First-principles data

Calculations on H impurity at the Sigma 11 (113) symmetric tilt boundary about [1-10] in fcc Al (one solute per 0.93 nm² of boundary area) with r²SCAN (remark: not checked against measurements) yield a segregation energy of the interstitial solute to the free surface, referenced to an interstitial site in bulk Al, most favourable site on either fracture surface (negative favours segregation) of -0.80 eV.